Computed values

Compound & Symmetry & Case & Functional & Surface energy σ [J m-2] \\
\hline
titanium trialuminide & R-3m & (10-17) surface & r2SCAN & 1.26 \\
Li$_{4}$RhH$_{4}$ & I4/m & (101) surface & r2SCAN & 0.67 \\